First-principles data

Cs2NaCdF6 (Fm-3m) | HSE06 (remark: doubtful: the cell's symmetry or starting geometry may have kept it from a lower structure) | mean density of states in a window of roughly ±0.2 eV centred on EF: 0.822 states/eV per atom
MgCd3Te3Se (R3m) | PBEsol (remark: doubtful) | direction-averaged optical dielectric constant: 7.704 | orientationally averaged refractive index in the long-wavelength limit: 2.776
Ga4PAsSb2 (Pmm2) | LDA | average volume per atom: 24 Å³ per atom
MgCdInBi (Pmmm) | PBEsol | mean density of states in a window of roughly ±0.4 eV centred on EF: 0.407 states/eV per atom | Γ-point frequency of the computational cell's topmost phonon branch: 183.9 cm⁻¹